| Formula | Symmetry | System | Functional | Remark | Conduction band minimum below the vacuum level [eV] |
|---|---|---|---|---|---|
| ordered Ba0.75Sr0.25S | P4/mmm | (110) surface plane, outermost layer Ba3SrS4, subsurface Ba3SrS4, from the bulk band edges | r2SCAN+rVV10 | - | 2.14 |
| orthorhombic perovskite CrScO3 | - | (001) surface plane, outermost layer O, subsurface 2 O and Sc, from the bulk band edges | HSE06 | - | 1.68 |
| TiSr6O8 | Fm-3m | (100) surface plane, outermost layer Sr2TiO4, subsurface O, from the bulk band edges | HSE06 | - | 0.32 |
| CdSO4 | Cmcm | (112) surface plane, outermost layer O, subsurface O and O, from the bulk band edges | r2SCAN | - | 4.36 |
| ordered Cd0.25Zn0.75Se | Amm2 | (010) surface plane, outermost layer CdZnSe2, subsurface Se, from the bulk band edges | r2SCAN+rVV10 | - | 4.36 |
| MnSiO3 | Pbcn | (110) surface plane, outermost layer O, subsurface Mn, from the bulk band edges | r2SCAN+U | - | 3.08 |
| LuKS2 | R-3m | (10-14) surface plane, outermost layer S, subsurface KLu, from the bulk band edges | HSE06 | - | 1.98 |
| ordered AgCd0.5Zn1.5GaS4 | P1 | (011) surface plane, outermost layer AgS, subsurface CdS, from the bulk band edges | HSE06 | - | 3.92 |
| FeGa2P3O12 | C2 | (10-1) surface plane, outermost layer O, subsurface O and GaPO2, from the bulk band edges | HSE06 | - | 4.49 |
| BaRh2Ge4S6 | Pbca | (010) surface, ending in half a plane of Ba over S, from the bulk band edges | r2SCAN | - | 0.80 |
| Dy3InS6 | Pnnm | (100) surface, ending in S over half a plane of Dy, DyS and 2 S, from the bulk band edges | r2SCAN | 4f levels left out | 4.55 |
| Mg4CuO5 | C2/m | (60-1) surface plane, outermost layer Mg4CuO5, subsurface Mg4CuO5, from the bulk band edges | r2SCAN | - | 2.96 |